First-principles data

1. BaSc2As2 (I4/mmm): r2SCAN+SOC formation energy -1.27 eV per atom
2. Rb3NbSe3Te (R3m): MACE-MPA-0 (machine-learned potential) formation energy -1.04 eV per atom
3. LiInSb (P-3m1): PBEsol+D3(BJ) formation energy -0.26 eV per atom
4. Pb3S2BrCl (Cm): rSCAN formation energy -0.93 eV per atom
5. V2Pd5Pt (I4/mmm): r2SCAN (remark: not the ground state) formation energy -0.32 eV per atom
6. WZn2Ag (P4/mmm): PBEsol formation energy 0.11 eV per atom
7. AlPTeSe3 (P1): PBEsol formation energy -0.27 eV per atom
8. Ti2NbAl9 (Fmmm): r2SCAN+rVV10 (remark: doubtful: it includes the strain energy of another functional's geometry) formation energy -0.45 eV per atom
9. Ag2CdTiS2Te2 (Fmm2): PBEsol formation energy -0.43 eV per atom
10. Y3C (R-3m): MACE-MPA-0 (machine-learned potential) formation energy -0.19 eV per atom
11. RhZn2Al (I-4m2): r2SCAN+SOC formation energy -0.49 eV per atom
12. HfPt2SSe5 (P3m1): HSE06+D3(BJ) (remark: doubtful: it includes the strain energy of another functional's geometry) formation energy -0.81 eV per atom